Calculated properties

In₃AlGa₂Sb₆ (P31m) by PBE+D4 -> V/N 32 Å³/atom